Q: What does r²SCAN+rVV10 give for the band of the twist of SiH2 bonded to C and Ge (mixed with the rock of CH3 bonded to Si; one mode per cell) at the reacting site after the step SiH3CH3(g) → SiH2CH3* + H* (at the two atoms of one dimer (bare Si and bare Ge)) on clean (2 × 1) Si(001) surface (2.4 nm² cell) (remark: the product may have lower forms)?
A: The relative contribution of the named vibration to the band is 71 %.

Q: What does r²SCAN+rVV10 give for the band of the skeletal bend at C bonded to Mo and O (mixed with the skeletal bend at Mo bonded to five C and O; the highest in wavenumber of 4 such; 2 modes per cell) at the reacting site after the step Mo(CO)6 → Mo(CO)5* + CO on low-cristobalite SiO2(101) (single-silanol coverage: 4.9 nm⁻²) (1.6 nm² cell) (remark: the product may have lower forms)?
A: The relative contribution of the named vibration to the band is 47 %.